Calculated properties

According to r2SCAN meta-GGA, FeCoB2 (P2_1/m, No. 11) has an energy of formation of -0.2 eV/atom.
At the r2SCAN meta-GGA level, Sc6Fe2In (Immm, No. 71) shows a volume of 21 Å³/atom.
At the r2SCAN meta-GGA level, scheelite-type ZrSiO4 shows a net moment of 0.0 μB/atom.
At the r2SCAN meta-GGA level, YV6Sn6 (P6/mmm, No. 191) shows a volume of 18 Å³/atom.